| formula | space group | case | functional | m_e* [m_0] |
|---|---|---|---|---|
| trigonal HgZn3S4 | P3m1 | -0.75% (0001) biaxial strain | PW91 | 0.12 |